Computed values

According to r2SCAN, In₃Au₂PtSc₃ [P6̄2m, No. 189] has a scandium 3d occupation number per atom of 1.8, a normalized first moment of the occupied Sc 3d projected density of states about EF of -2.05 eV, a platinum 5d occupation number per atom of 9.0, a normalized first moment of the occupied Pt 5d projected density of states about EF of -3.61 eV, a gold 5d occupation number per atom of 9.5 and a normalized first moment of the occupied Au 5d projected density of states about EF of -5.20 eV.

According to r2SCAN, Ga₂Co₃Fe [P4/mmm, No. 123] has a gallium 4p occupation number per atom of 2.5 and a normalized first moment of the occupied Ga 4p projected density of states about EF of -4.52 eV.

At the r2SCAN level, Pd₄IrTi₅ [P4/mmm, No. 123] shows a titanium 3d occupation number per atom of 2.8, a normalized first moment of the occupied Ti 3d projected density of states about EF of -1.95 eV, an iridium 5d occupation number per atom of 7.9, a normalized first moment of the occupied Ir 5d projected density of states about EF of -3.56 eV, a palladium 4d occupation number per atom of 9.2 and a normalized first moment of the occupied Pd 4d projected density of states about EF of -3.82 eV.

At the r²SCAN+rVV10 level, C₁₀H₉ClO₃ [P1̄, No. 2] shows a chlorine 3p occupation number per atom of 5.1 and a DOS-weighted average of E − E_VBM over occupied Cl 3p states of -2.65 eV.

At the r²SCAN+rVV10 level, 4Hc-TaSe₂ shows a tantalum 5d occupation number per atom of 3.9, a selenium 4p occupation number per atom of 4.3 and a normalized first moment of the occupied Se 4p projected density of states about EF of -3.19 eV.

According to r2SCAN, Sr₂BN₂F [Pnma, No. 62] has a boron 2p occupation number per atom of 1.6, a DOS-weighted average of E − E_VBM over occupied B 2p states of -2.91 eV, a nitrogen 2p occupation number per atom of 4.4, a DOS-weighted average of E − E_VBM over occupied N 2p states of -2.12 eV, a fluorine 2p occupation number per atom of 5.8 and a DOS-weighted average of E − E_VBM over occupied F 2p states of -5.10 eV.

At the r2SCAN level, Ti4CoIn3 [P4/mmm] shows a titanium 3d occupation number per atom of 2.9, a normalized first moment of the occupied Ti 3d projected density of states about EF of -1.47 eV, a cobalt 3d occupation number per atom of 7.7, a normalized first moment of the occupied Co 3d projected density of states about EF of -2.64 eV, an indium 5s occupation number per atom of 1.1 and a normalized first moment of the occupied In 5s projected density of states about EF of -6.31 eV.

At the r2SCAN level, MgIr5Zn6 [Immm] shows an iridium 5d occupation number per atom of 8.5, a normalized first moment of the occupied Ir 5d projected density of states about EF of -2.36 eV, a zinc 3d occupation number per atom of 10 and a normalized first moment of the occupied Zn 3d projected density of states about EF of -7.06 eV.

According to r²SCAN+U, CuMn₂P₃O₁₂ [P1̄, No. 2] has a copper 3d occupation number per atom of 9.2, a DOS-weighted average of E − E_VBM over occupied Cu 3d states of -4.06 eV, a manganese 3d occupation number per atom of 4.8, a DOS-weighted average of E − E_VBM over occupied Mn 3d states of -4.08 eV, a phosphorus 3p occupation number per atom of 1.0 and a DOS-weighted average of E − E_VBM over occupied P 3p states of -5.67 eV.

At the r2SCAN level, Cr₃VAs₄ [P2/m, No. 10] shows a vanadium 3d occupation number per atom of 3.8, a normalized first moment of the occupied V 3d projected density of states about EF of -1.85 eV, a chromium 3d occupation number per atom of 4.9, a normalized first moment of the occupied Cr 3d projected density of states about EF of -2.54 eV, an arsenic 4s occupation number per atom of 1.6 and a normalized first moment of the occupied As 4s projected density of states about EF of -11.43 eV.

According to r2SCAN, NiMnPdS4 [Imma] has a sulfur 3p occupation number per atom of 4.6 and a normalized first moment of the occupied S 3p projected density of states about EF of -4.27 eV.

According to r2SCAN, PdNiMg₄La₂ [Amm2, No. 38] has a palladium 4d occupation number per atom of 9.4 and a normalized first moment of the occupied Pd 4d projected density of states about EF of -3.41 eV.

According to r2SCAN, Ga₄Au₂PtCa [R3̄m, No. 166] has a platinum 5d occupation number per atom of 8.9, a normalized first moment of the occupied Pt 5d projected density of states about EF of -4.09 eV, a gold 5d occupation number per atom of 9.7, a normalized first moment of the occupied Au 5d projected density of states about EF of -4.95 eV, a gallium 4s occupation number per atom of 1.3 and a normalized first moment of the occupied Ga 4s projected density of states about EF of -6.42 eV.

According to r2SCAN, Ga₃Ag₃Mg [R3̄, No. 148] has a silver 4d occupation number per atom of 9.8, a normalized first moment of the occupied Ag 4d projected density of states about EF of -5.61 eV, a gallium 4s occupation number per atom of 1.3, a normalized first moment of the occupied Ga 4s projected density of states about EF of -6.50 eV, a gallium 4p occupation number per atom of 2.5 and a normalized first moment of the occupied Ga 4p projected density of states about EF of -3.21 eV.

According to r²SCAN+rVV10, 6H-PbI₂ has a lead 6s occupation number per atom of 2.0, a DOS-weighted average of E − E_VBM over occupied Pb 6s states of -6.92 eV, a lead 6p occupation number per atom of 1.6, an iodine 5p occupation number per atom of 5.3 and a DOS-weighted average of E − E_VBM over occupied I 5p states of -1.56 eV.

According to r2SCAN, Zn₃Ta₂Hf₄C₃ [C2/c, No. 15] has a carbon 2p occupation number per atom of 3.3 and a normalized first moment of the occupied C 2p projected density of states about EF of -4.07 eV.